Computed values

compound; space group; system; functional; computed band gap [eV]
Ag2InGaSeTe3; P1; -; HISS+SOC; 1.31
trigonal Ti2Si3C5; P3m1; in the unit cell of W2Si3C5; SCAN; 0.62
orthorhombic ordered ZnS0.75Te0.25; Amm2; -; HSE06; 1.67
trigonal Sn2PtSSe5; P3m1; at p = 4 GPa; vdW-DF3-opt2; 0.00